Calculated properties

AlAs (aluminum arsenide) / r²SCANh / isotropic modulus of rigidity: 46.1 GPa / isotropic Young's modulus: 115 GPa / isotropic Poisson's ratio: 0.252 / elastic stiffness coefficient c11: 120 GPa / elastic stiffness coefficient c12: 56.7 GPa / elastic stiffness coefficient c13: 56.7 GPa [measured: shear modulus 44 GPa, Young's modulus 116 GPa, Poisson's ratio 0.3 (zincblende), C11 120.5 GPa (cubic, 298 K), C12 57.2 GPa (zinc blende, 300 K)]